compound  space group  theory  strongest hopping in the frontier d bands [eV]  spread of the frontier d orbitals' levels [eV]  width of the frontier d band [eV]  dimensions in which the strong hoppings join the ions
monoclinic K₂NbCl₄F₂  #12  r2SCAN  0.053  0.00  0.44  2
Cu3Mg(OH)6Cl2  P-3m1  PBEsol  0.072  0.00  0.75  2